Fr3NiCl5 [C2/m] by r2SCAN+U -> atomic volume 36.0 A^3/atom
HfTiF8 [C2/c] by r2SCAN+rVV10 -> atomic volume 12.2 A^3/atom
Se8IBr [P1] by rev-vdW-DF2 -> atomic volume 30.1 A^3/atom
WB2PS3 [P-3m1] by r2SCAN+rVV10 -> atomic volume 15.1 A^3/atom